First-principles data

crystal & space group & case & method & mean Se 3d5/2 binding energy with a core hole [eV] & range of the Se 3d5/2 binding energies over the sites [eV] \\
\hline
TlBiSe2 & R-3m & element: Se & r²SCAN, with a core hole & 53.31 & 0.19 \\